{"compound": "ordered Ga₀.₂₅Al₀.₇₅As", "space_group": "#8", "method": "PET-OMAD-S (machine-learned potential)", "remark": "without LO-TO splitting", "highest phonon wavenumber at q = 0 (without LO–TO splitting) [1/cm]": 368}
{"compound": "ZrTi₂PdO", "space_group": "#140", "method": "LDA", "remark": "doubtful: it includes the strain energy of another functional's geometry", "ΔHf [eV per atom]": -1.56}
{"compound": "Na₃In₃SeS₅", "space_group": "#157", "system": "at 1 GPa", "method": "DD-r2SCANH", "theoretical energy gap [eV]": 3.47}
{"compound": "NaInZrSe₃", "space_group": "#11", "system": "on the lattice of AgInZrSe3", "method": "r2SCAN+rVV10", "theoretical energy gap [eV]": 0.66}
{"compound": "MnZn₃Te₄", "space_group": "#111", "system": "+1.6% biaxial strain in the (110) plane", "method": "LDA", "total magnetic moment per atom [Bohr magnetons per atom]": 0.00}
{"compound": "Au₃NbTe₄", "space_group": "#215", "system": "-3% biaxial strain in the (110) plane", "method": "r²SCAN", "theoretical density [g/cm3]": 8.323, "average distance from each atom to its closest neighbor [Å]": 2.699, "min. Nb–1NN distance [Å]": 2.727, "longest Nb–neighbour distance in the first coordination sphere [Å]": 2.728, "strain perpendicular to the (110) plane [%]": 2.302}
{"compound": "Cd₂SiO₄", "space_group": "#121", "method": "r2SCAN+D3(BJ)-ATM", "mean atomic volume [Å^3/atom]": 15.2}
{"compound": "Mg₂LaTaO₆", "space_group": "#148", "method": "SevenNet-0 (machine-learned potential)", "lowest optical-branch frequency at the BZ center (negative for an imaginary mode) [1/cm]": 89.08}
{"compound": "ordered Zn₀.₅Hg₀.₅Te", "space_group": "#156", "system": "-1.5% biaxial strain in the (11-20) plane", "method": "r²SCAN", "remark": "without LO-TO splitting", "highest phonon wavenumber at q = 0 (without LO–TO splitting) [1/cm]": 188}
{"compound": "Na₂BiIO₆", "space_group": "#225", "method": "MACE-MPA-0 (machine-learned potential)", "remark": "without LO-TO splitting", "highest phonon wavenumber at q = 0 (without LO–TO splitting) [1/cm]": 675}
{"compound": "Zr₂NiZn", "space_group": "#123", "method": "SevenNet-0 (machine-learned potential)", "remark": "without LO-TO splitting", "highest phonon wavenumber at q = 0 (without LO–TO splitting) [1/cm]": 178}
{"compound": "TiV₃O₆", "space_group": "#146", "method": "MACE-MPA-0 (machine-learned potential)", "c44 [GPa]": 69.79, "VRH Poisson's ratio": 0.344, "longitudinal sound velocity vl (polycrystalline) [km/s]": 7.829, "polycrystalline transverse sound velocity [km/s]": 3.816, "elastic-constant Debye temperature TD [K]": 578.0}
{"compound": "YAgOSe", "space_group": "R-3m", "method": "PBEsol", "ΔHf [eV per atom]": -1.92}
{"compound": "TiNbCoSi2", "space_group": "I-4m2", "system": "at 7.5 GPa", "method": "r²SCAN", "ΔV/V [%]": -4.440}
{"compound": "BaMgN₁₂", "space_group": "#22", "method": "PBEsol", "ΔHf [eV per atom]": -0.09}
{"compound": "MnCo₄Tl₂In", "space_group": "#47", "method": "PBEsol", "arithmetic mean of the Voigt and Reuss shear moduli [GPa]": 54.77, "E_VRH [GPa]": 146.3, "largest on-site spin moment [Bohr magnetons]": 3.193, "VRH Poisson's ratio": 0.336, "longitudinal sound velocity vl (polycrystalline) [km/s]": 4.324, "polycrystalline transverse sound velocity [km/s]": 2.150}